DFT-HSE06 predicts that CaZn4Al10Te20 in I-4 has an atomic volume of 32.1 Å³ per atom.
DFT-r2SCAN predicts that Ti2Ir2SnTe in I-42d has an atomic volume of 19.4 Å³ per atom.